Computed values

[AM05] Ir2Cu2Rh in C2/m: electronic DOS in a window of about ±0.2 eV centered on the Fermi energy = 0.996 states/eV per atom
[r²SCAN] Ba2Ga2NbO10Ta in No. 2, (001)-plane biaxial strain: +1.2%: lattice parameter along the a axis = 5.898 Å, b lattice parameter = 6.006 Å, lattice parameter c = 7.535 Å, ρ_calc = 6.060 g/cm3, mean NN distance = 1.983 Å, min. Nb–1NN distance = 1.956 Å
[PBEsol] Br6MnPt in No. 148: Debye temperature ΘD from the average sound velocity = 195.9 K
[LDA] B3GaN4 in P3m1: mean atomic volume = 7.0 Å³ per atom